{"formula": "Al₂Ba₂O₉SnSr", "sg": "P3̄m1, No. 164", "xc": "LAK", "remark": "doubtful: it includes the strain energy of another functional's geometry", "formation energy referenced to the P3̄m1 phases of Sr₃Al₂SnO₉ and Ba₃Al₂SnO₉ [meV per atom]": 3.264}